- amorphous InGaZnO4, nearest metal to an H on metal at an O vacancy holding two H (charge +2): r2SCAN ΔSCF (remark: not checked against measurements; a learned potential made the glass; without the cell's charged background, about 0.2 eV higher per unit of positive charge; some sites include a lasting rearrangement of the glass) core-level Ga 2p binding-energy shift (relative to its element's mean in the defect-free film, mean over 6 sites where that is Ga) 0.35 eV, core-level Ga 2p binding-energy shift (relative to its element's mean in the defect-free film, lowest of 6 sites where that is Ga) 0.10 eV, core-level Ga 2p binding-energy shift (relative to its element's mean in the defect-free film, highest of 6 sites where that is Ga) 0.70 eV, core-level Zn 2p binding-energy shift (relative to its element's mean in the defect-free film, mean over 5 sites where that is Zn) 0.57 eV, core-level Zn 2p binding-energy shift (relative to its element's mean in the defect-free film, lowest of 5 sites where that is Zn) 0.15 eV, core-level Zn 2p binding-energy shift (relative to its element's mean in the defect-free film, highest of 5 sites where that is Zn) 1.30 eV